First-principles data

compound, symmetry, case, functional, remark, isotropic hyperfine coupling constant of ¹⁷⁷Hf [MHz], ¹⁷⁷Hf anisotropic hyperfine parameter b (A∥ = a + 2b) [MHz]
monoclinic hafnia, P21/c, "point defect Mo_Hf, charge -3, spin 1/2, about C1 symmetry, nucleus: Hf with 7 O at 2.04 to 2.26 Å, 3.82 Å from the atom with the most spin", HSE, hardly checked against measurements for such a metal; this charge is never the stable one; the isotropic part lacks core polarization, 8.32, 0.43